Calculated properties

compound & space group & system & method & remark & result \\
\hline
intermetallic Cu5Au5Sn2 & P2, #3 & - & DFT (r2SCAN) & - & electronic density of states near the Fermi level (within about 0.4 eV) 0.278 states/eV per atom \\
HfTiPt3Ni3 & Fmmm & - & DFT (r2SCAN) & - & electronic density of states near the Fermi level (within about 0.4 eV) 0.459 states/eV per atom \\
In3N2Sb & P31m, #157 & +2% uniaxial strain along [0001] & DFT (PBEsol) & - & electronic density of states near the Fermi level (within about 0.4 eV) 0.238 states/eV per atom; elastic strain energy 2.734 meV atom⁻¹; σ (uniaxial, tension positive) 2.187 GPa \\
intermetallic FeIr2Zn & P4/mmm, #123 & - & r2SCAN+SOC & - & electronic density of states near the Fermi level (within about 0.4 eV) 0.681 states/eV per atom; highest spin moment of any atom 2.934 μ_B; maximum magnitude of the site-projected orbital moment 0.093 μ_B \\
W2Fe6SiGe3 & I4mm, #107 & -1.2% biaxial strain in the (001) plane & DFT (r2SCAN) & - & electronic density of states near the Fermi level (within about 0.4 eV) 0.546 states/eV per atom; elastic strain energy 4.851 meV atom⁻¹; average in-plane stress (tensile positive) -5.511 GPa \\
intermetallic Co7Al2 & P-3m1, #164 & spins ferromagnetic & DFT (LDA) & - & electronic density of states near the Fermi level (within about 0.4 eV) 1.339 states/eV per atom; spin polarization near the Fermi level -68.69 %; highest spin moment of any atom 1.584 μ_B \\
intermetallic Pt5Ga3 & Pbam, #55 & - & DFT (r2SCAN) & - & electronic density of states near the Fermi level (within about 0.4 eV) 0.279 states/eV per atom; isotropic shear modulus μ (Hill approximation) 49.93 GPa; VRH-averaged elastic modulus E 138.4 GPa; polycrystalline Poisson's ratio ν (Hill average) 0.386; speed of sound (longitudinal, polycrystalline) 4.035 km s⁻¹; polycrystalline shear wave velocity 1.738 km s⁻¹ \\
Ir2Pt5Ge3Si5 & R3m, #160 & - & DFT (LDA) & - & electronic density of states near the Fermi level (within about 0.4 eV) 0.462 states/eV per atom \\
indium copper oxide (In4CuO7) & C2/m, #12 & at 16 GPa & DFT (PBEsol) & - & electronic density of states near the Fermi level (within about 0.4 eV) 0.064 states/eV per atom \\
calcium iron ruthenium sulfide (Ca3FeRuS8) & R3m, #160 & - & DFT (PBEsol) & - & electronic density of states near the Fermi level (within about 0.4 eV) 0.477 states/eV per atom; spin polarization near the Fermi level -2.13 %; highest spin moment of any atom 2.499 μ_B \\
FeSi4O4 & Cmmm, #65 & - & r2SCAN+rVV10 & - & electronic density of states near the Fermi level (within about 0.4 eV) 0.171 states/eV per atom; spin polarization near the Fermi level -11.19 %; highest spin moment of any atom 2.308 μ_B \\
IrRh3Al12 & Imm2 & - & DFT (LDA) & - & electronic density of states near the Fermi level (within about 0.4 eV) 0.222 states/eV per atom \\
niobium platinum oxide (Nb3PtO8) & Cm, #8 & - & DFT (PBEsol) & - & electronic density of states near the Fermi level (within about 0.4 eV) 0.214 states/eV per atom \\
VSb3S8 & R-3m, #166 & on the lattice of VSb3Se8 & r2SCAN+D3(BJ) & - & electronic density of states near the Fermi level (within about 0.4 eV) 0.309 states/eV per atom; spin polarization near the Fermi level -6.07 %; highest spin moment of any atom 1.780 μ_B \\
intermetallic MnFePtNi & Pmmm, #47 & - & TPSS & - & electronic density of states near the Fermi level (within about 0.4 eV) 0.807 states/eV per atom; highest spin moment of any atom 3.249 μ_B \\
intermetallic LaFe4Al8 & I4/mmm, #139 & -1.5% biaxial strain in the (001) plane & DFT (PBEsol) & - & electronic density of states near the Fermi level (within about 0.4 eV) 0.631 states/eV per atom; spin polarization near the Fermi level -29.97 %; highest spin moment of any atom 1.420 μ_B; magnetocrystalline anisotropy K per atom (K > 0 for an easy axis) -0.091 meV atom⁻¹; magnetocrystalline anisotropy energy per unit volume (positive values favor an easy axis) -1.011 MJ/m³; orbital moment m_orb of the most strongly magnetic element 0.048 μ_B \\
titanium tungsten aluminum carbide (TiW2AlC2) & P6_3/mmc, #194 & - & DFT (LDA) & - & electronic density of states near the Fermi level (within about 0.4 eV) 0.413 states/eV per atom \\
intermetallic Ta6W5Nb & Immm, #71 & -1.5% biaxial strain in the (001) plane, other dimensions held & DFT (PBEsol) & - & electronic density of states near the Fermi level (within about 0.4 eV) 0.798 states/eV per atom; elastic strain energy 13.26 meV atom⁻¹; average in-plane stress (tensile positive) -8.800 GPa \\
copper gallium telluride (CuGa2Te4) & C2, #5 & - & DFT (LDA) & - & electronic density of states near the Fermi level (within about 0.4 eV) 0.523 states/eV per atom \\
intermetallic VMoNi14 & Imm2, #44 & - & r2SCAN+rVV10 & - & electronic density of states near the Fermi level (within about 0.4 eV) 1.448 states/eV per atom \\
molybdenum platinum nickel silicide (MoPt3NiSi7) & Pmm2, #25 & - & optPBE-vdW & - & electronic density of states near the Fermi level (within about 0.4 eV) 0.506 states/eV per atom \\
cesium potassium lead chloride (Cs2KPb2Cl8) & P-1, #2 & - & DFT (r2SCAN) & doubtful: the average over energy may be far from the value at the Fermi level itself, and can even change the other way & electronic density of states near the Fermi level (within about 0.4 eV) 0.272 states/eV per atom \\
intermetallic CoRh3Cu4Al8 & Imm2, #44 & +0.75% biaxial strain in the (001) plane & DFT (r2SCAN) & - & electronic density of states near the Fermi level (within about 0.4 eV) 0.126 states/eV per atom; elastic strain energy 1.669 meV atom⁻¹; average in-plane stress (tensile positive) 2.778 GPa \\
zirconium niobium rhenium sulfide (ZrNb2ReS8) & P3m1, #156 & +4.5% shear strain between [1-100] and [11-20] & rev-vdW-DF2 & - & electronic density of states near the Fermi level (within about 0.4 eV) 0.581 states/eV per atom; elastic strain energy 3.933 meV atom⁻¹; tangential stress 1.670 GPa \\
vanadium molybdenum tantalum selenide (VMo2TaSe8) & P3m1, #156 & -0.75% uniaxial strain along [11-20] & r2SCAN+rVV10 & - & electronic density of states near the Fermi level (within about 0.4 eV) 0.198 states/eV per atom; spin polarization near the Fermi level -9.98 %; highest spin moment of any atom 1.134 μ_B; elastic strain energy 0.583 meV atom⁻¹; σ (uniaxial, tension positive) -1.184 GPa \\
intermetallic CrRhNi2 & F222, #22 & +2.4% biaxial strain in the (001) plane, other dimensions held & LAK & - & electronic density of states near the Fermi level (within about 0.4 eV) 0.987 states/eV per atom; spin polarization near the Fermi level -29.68 %; highest spin moment of any atom 3.187 μ_B \\
barium hafnium bismuth oxide (Ba2HfBiO6) & C2/m, #12 & - & DFT (r2SCAN) & - & electronic density of states near the Fermi level (within about 0.4 eV) 0.197 states/eV per atom \\
MgWSe4 & P2/c & - & DFT (r2SCAN) & - & electronic density of states near the Fermi level (within about 0.4 eV) 0.228 states/eV per atom \\
AgAuAl & Fmm2 & - & DFT (PBEsol) & - & electronic density of states near the Fermi level (within about 0.4 eV) 0.246 states/eV per atom \\
Ti3CrCN & Amm2, #38 & spins parallel & WC & - & electronic density of states near the Fermi level (within about 0.4 eV) 0.601 states/eV per atom; spin polarization near the Fermi level -1.98 %; highest spin moment of any atom 0.382 μ_B \\
FePbTeO6 & P312, #149 & - & DFT (PBEsol) & - & electronic density of states near the Fermi level (within about 0.4 eV) 0.346 states/eV per atom; spin polarization near the Fermi level -97.88 %; highest spin moment of any atom 1.647 μ_B \\
WZrSe3Te & P-3m1, #164 & on the lattice of WMoSe3Te & r2SCAN+rVV10 & - & electronic density of states near the Fermi level (within about 0.4 eV) 0.234 states/eV per atom \\